hydroxylated monoclinic HfO₂(-111) (2.3 terminal and 2.3 bridging OH per nm²) with OH replaced by F at 3.1 per nm², recoil ejection of HfF2 from the surface, kick along the outward normal to the group HfF2 as a whole with ligands that it shared with its neighbours, which has 5 Hf-O and 1 F-Hf bonds to the surface and whose Hf lies 1.85 Å below the highest atom, 1.31 nm² cell at 0 K by r2SCAN -> pre-recoil average Bader net charge of the oxygen atoms bonded to it -1.31 e